Within LDA, C₃H₁₂AlN in R3m is found to have a theoretical band gap of 5.05 eV.
Within HSE06, Al₄CaBaO₈ in Pm (-2.25% biaxial strain in the (100) plane, other dimensions held) is found to have a theoretical band gap of 6.15 eV.